First-principles data

crystal & symmetry & case & method & surface energy [J/m²] \\
\hline
(10-10) Ac3Mg3Ni2Ag surface & No. 189 & non-spin-polarized & r2SCAN & 0.8 \\
(10-1) Zr11Te8 surface & No. 10 & - & r²SCAN+rVV10 & 1.1 \\
(10-11) Ti2HgN surface & No. 194 & - & r2SCAN & 1.8 \\
Li2Cd3Cl8 & R-3m & (0001) surface, another cut & r²SCAN+rVV10 & 0.1 \\